Computed values

crystal & symmetry & case & functional & remark & result \\
\hline
non-crystalline Ga-Zn oxide of metal composition Ga:Zn = 1:2 & - & O atom (neighbours Ga at 1.87 Å (which has 4 O), Ga at 1.91 Å (4 O), Ga at 2.01 Å (5 O), Zn at 2.37 Å (4 O); 2.94 Å from the defect) at an O vacancy (charge 0; the missing O was bonded to 1 Ga and 2 Zn; nearest metals Ga at 1.5 Å, Zn at 1.5 Å, Zn at 1.9 Å, Ga at 3.0 Å and Zn at 3.3 Å) & r2SCAN with a full core hole & such values missed their lab check; a learned potential made the glass & shift of the onset of the O K-edge absorption (relative to the same atom without the defect) -0.28 eV; shift of the centroid of the O K-edge absorption (relative to the same atom without the defect) -0.01 eV \\
β-Si3N4(0001) with 6.0 NH2 and 6.0 NH per nm² & - & C atom (in C4H8O; bonded to 2 H and 2 C; one of 2 alike) of reacted butanal (turned into C4H10NO (with NH2 from the slab, on Si)), coverage 0.67 per nm² & HSE06 ΔSCF on r2SCAN+rVV10 geometries & not checked against measurements; other products may be lower & core-level C 1s binding-energy shift (relative to C bonded to 2 H and 2 C in gaseous butanal, a mean over 2 such atoms) -1.72 eV \\
a-InGaZnO$_4$ with 6.9 surface OH sites per nm² & - & band of the bend of OH bonded to Al, Ga and In (the higher in wavenumber of 2 such; one mode per cell) at the reacting site after the step O-H* + O-AlMe2* → (O)2AlMe* + CH4 (earlier: AlMe3 monomer binds at O-H and loses Me as CH4), 1.2 nm² per periodic cell & rev-vdW-DF2 & such values missed their lab check in r2SCAN+rVV10; one small patch, and a learned potential made the glass; the product may have lower forms & harmonic wavenumber 1139 cm-1 \\
chlorinated m-HfO$_2$($\bar{1}$11) with 9.2 Cl/nm² & - & ligand transfer Cl* + H(Me2amd) → Me2amd* + HCl (Me2amd = N,N'-dimethylacetamidinate), which hands Me2amd to a top Hf atom (originally bonded to 4 O and 3 Cl), 1.31 nm² slab cell & RPBE//r2SCAN+rVV10 & not checked against measurements; a far lower form of the product probably exists; a surface atom is also pulled from its site; includes the strain of a crowded layer & reaction energy (from the separated reactants to the adsorbed products, before desorption) 2.10 eV \\
•Si≡Si3 defect near the HfSiO$_4$/Si(001) interface & - & 0.5 Å into the Si from interface 2, the lower (001) face of Si against HfSiO4, total charge 0, reaction: Si• + HCl → Si-Cl + H & LC-ωPBE & one path at one site in one model; a route with other bond changes is lower; the released atom ends up bonded, not free; not checked against measurements & energy of the transition state relative to the neutral dangling bond alone and HCl in the gas 1.48 eV \\
(0001)-oriented α-Al$_2$O$_3$ with its surface hydroxylated to 15.3 bridging OH per nm² & - & Si atom (in a molecule with no bond to the surface; bonded to 3 O and C) of intact adsorbed SiPh(OMe)3, θ = 0.73 nm⁻² & PBEsol ΔSCF on r2SCAN+rVV10 geometries & its lab check passed, but had no case like this & core-level Si 2p3/2 binding energy (from the vacuum level of the adsorbate-free surface, calibrated to one measured line) 106.82 eV \\
amorphous multicomponent oxide with In, Ga and Zn cations in a mole ratio of 1:1:2 & - & O atom (neighbours Ga at 1.83 Å (which has 4 O), Zn at 1.89 Å (3 O), In at 2.11 Å (5 O); 3.67 Å from the defect) at an O vacancy (charge +2; the missing O was bonded to 1 In and 2 Zn; nearest metals Zn at 2.0 Å, Zn at 2.4 Å, In at 2.7 Å, Ga at 3.1 Å and Ga at 3.5 Å), 1 eV broadening applied, energy calibrant: measured ZnO peak & LAK with a full core hole on r2SCAN geometries & such values missed their lab check; a learned potential made the glass & peak energy of the O K-edge absorption (5th of 5 peaks) 542.6 eV \\
single cobalt adatom on aluminum (111) subjected to 1.5% in-plane biaxial compression & - & - & r2SCAN+rVV10 & the adatom is metastable, as it's lower once it enters or rearranges the surface; functionals disagree on its spin & distance to the nearest Al atom (at its lowest site) 2.37 Å; height above the clean surface's outermost atom (at its lowest site) 1.64 Å; magnitude of its Hirshfeld spin moment (at its lowest site) 1.91 μB \\
transformation of surface-bound Cp into surface-bound CHCHCHCHCH on Cu(111) & - & - & rev-vdW-DF2 & this method missed its lab check & activation barrier from the adsorbed reactant 1.93 eV \\
reaction Ru(dmbd)(CO)3(g) + Al(CH3)3(g) → RuAl(s) + 9/4 CHCCCH(g) + 3 CO(g) + 29/4 H2(g) & - & dmbd: 2,3-dimethylbutadiene & ωB97M-V with measured sublimation enthalpies and rev-vdW-DF2's formation energy of the solid & this method missed its lab check & reaction enthalpy at 298 K 11.71 eV \\
the aqueous reaction HOCl + GeH3(GeH3) → HCl + GeH2(OH)(GeH3) & - & undissociated molecules at 1 mol/L in pure water, no explicit solvent & LC-ωPBE-D3(BJ)/SMD//B3LYP-D4 & checked against only a few measurements & Gibbs energy of reaction at 25 °C -273.2 kJ/mol \\
SiGe (F-43m) with Be on 1.56% of the Ge sites (3.7×10²⁰ cm⁻³) & - & ordered alloy, periodic array of neutral dopants, at the undoped r2SCAN lattice, no spin-orbit coupling & LAK on r2SCAN geometries & not checked against measurements & number of free holes per dopant 2 \\
clean Si(001)-2×1, strained by +1.5% in its plane & - & neutral P atom on Si's site, A$_{cell}$ = 2.44 nm² & r2SCAN+rVV10 & the reference's carrier lies at the surface, so it depends on that one's depth & mean length of the P atom's bonds to the host (in the sixth atomic layer) 2.36 Å; mean length of the P atom's bonds to the host (in the ninth atomic layer) 2.36 Å \\
wz-AlN:Mg,Hf with 16.7% Mg and 16.7% Hf as percentages of all cation sites & - & (0001) film, -1% biaxial strain, one Al$_{32}$Mg$_8$Hf$_8$N$_{48}$ SQS & HSE06 on r2SCAN+rVV10 geometries & this method missed its lab check & computed band gap (counting any defect levels) 3.45 eV \\
wurtzite GaN & P6$_3$mc, hexagonal & silicon–lithium complex (Si$_\text{Ga}$–Li$_\text{Ga}$), charge +1, spin 1, about C1 symmetry, nucleus: Si with 4 N at 1.73 to 1.80 Å, part of the defect, 3.87 Å from the atom with the most spin & HSE06 & the isotropic part lacks core polarization & principal ²⁹Si hyperfine value (smallest in size) 0.67 MHz; principal ²⁹Si hyperfine value (middle in size) 1.15 MHz; principal ²⁹Si hyperfine value (largest in size) 1.27 MHz \\
Os & P6$_3$/mmc, hexagonal & free-standing (0001) slab, 1.08 nm thick,, slab of 5 atomic layers, ordered H adlayer (7.7 atoms/nm²) on the top surface & PBEsol + non-self-consistent spin-orbit coupling on rescaled r2SCAN geometries & - & density of states at the Fermi level (per atom of the conductor) 1.11 states/(eV atom) \\
O monovacancy near the interface of Al$_2$O$_3$-capped, In-terminated InP(001) & - & 0.7 Å into the amorphous Al2O3 from interface 2, the lower cation-terminated (001) face of InP against Al2O3, at a site bonded to 2 Al + 1 In, Fermi level at the VBM of InP, against O2 molecules & r2SCAN & one site in one model; a lower structure may be missing; not checked against measurements & formation energy (charge +2) 5.30 eV \\
monoclinic (P21/c) HfO$_2$ where Gd occupies 6.25% of the cation sites and F occupies 3.12% of the anion sites & - & zero external stress, random alloy modelled by one Hf$_{30}$Gd$_2$O$_{62}$F$_2$ SQS & r2SCAN & not checked against measurements & energy relative to the polar Pca21 phase -50.2 meV per formula unit \\
bare Ni(111) & - & ordered monolayer of the carboxylic acid C11H5F17O2 (R-COOH → RCOO* + ½ H2, R = 1H,1H,2H,2H-perfluorodecyl), 2.75 molecules per nm², 1 per cell & optB88-vdW on rev-vdW-DF2 geometries & not checked against measurements; noisy by about 0.05 eV & work function of the uncoated surface 5.38 eV \\
the aqueous reaction H2O2 + Ga(OH)2(NHGaF2(H2O))(H2O) → GaF2(OOH)(H2O) + Ga(OH)2(NH2)(H2O) & - & undissociated molecules at 1 mol/L in pure water, no explicit solvent & r2SCAN-D4/SMD//B3LYP-D4 & checked against only a few measurements & Gibbs energy of reaction at 25 °C 12.7 kJ/mol \\
regular Si-Si bond near the SiO$_2$/Si$_{0.5}$Ge$_{0.5}$(001) interface with Si$_{0.5}$Ge$_{0.5}$ strained to Si & - & 1.5 Å into the Si0.5Ge0.5 from interface 1, at a site bonded to 1 Ge + 1 O + 2 Si & HSE06 & one site in one model & net spin moment (charge state +2) 0.00 μB; shortest distance across the site, Si-Si (charge state +2) 3.06 Å \\
the aqueous cleavage of the Si-O bond of Si(OSiH3)2(OH)-OH (a cluster model of SiO2) by HF2⁻ with NH4⁺ & - & 3 further explicit waters, etchant at 1 mol/L, its parts already together, an alternative to the lowest path found, associative path & ωB97M-V/SMD//B3LYP-D4 & this method missed its lab check & Gibbs energy barrier at 25 °C (largest rise from the reactants or any minimum reached first) 61.7 kJ/mol \\
reaction Ru(C2H5)Cp(CO)2* → Ru(CH3CH)Cp(CO)2* + H* on Ru(10-15) precovered with 11.8 H per nm² & - & slab cell with a surface area of 1.69 nm² & optB88-vdW//rev-vdW-DF2 & the same calculation in rev-vdW-DF2 missed its lab check on clean surfaces' barriers; it binds differently on the clean surface & energy of the transition state less that on the clean surface, both relative to the gas 0.90 eV \\
bare Mo(110) & - & band of the N-C stretch of CH3 bonded to N (mixed with the N-C stretch of CH2 bonded to two Mo and N; one mode per cell) at the reacting site after the step NMe2* → MeN=CH2* + H* (earlier: NMe2 is adsorbed alone), 1.1 nm² cell & PBEsol & such values missed their lab check in r2SCAN+rVV10; the product may have lower forms & harmonic wavenumber 1149 cm-1 \\